Simulation summary

K2AsHF6 [P1, no. 1], neutral F vacancy defect (site 4 of 6), 30 atoms per supercell, pure elements as reference | PBEsol | defect formation energy: 5.28 eV
cesium beryllium phosphide Cs4BeP2 [R-3m, no. 166], neutral Cs vacancy defect (16-fold site), 28 atoms per supercell, pure elements as reference | LAK (remark: doubtful: it includes the strain energy of another functional's geometry) | defect formation energy: 1.62 eV